Calculated properties

| Crystal | System | Method | Association energy for Si_Hf (q = +1) + Zr_Hf (q = 0) -> (Si_Hf–Zr_Hf) (q = +1) (isolated defects minus complex) [eV] | Association energy for Si_Hf (q = 0) + Zr_Hf (q = 0) -> (Si_Hf–Zr_Hf) (q = 0) (isolated defects minus complex) [eV] | Association energy for Si_Hf (q = -1) + Zr_Hf (q = 0) -> (Si_Hf–Zr_Hf) (q = -1) (isolated defects minus complex) [eV] | Association energy for Si_Hf (q = -2) + Zr_Hf (q = 0) -> (Si_Hf–Zr_Hf) (q = -2) (isolated defects minus complex) [eV] |
|---|---|---|---|---|---|---|
| ferroelectric orthorhombic HfO2 | pair made of silicon substituting for hafnium and zirconium substituting for hafnium | r²SCAN | 0.03 | 0.02 | 0.03 | 0.05 |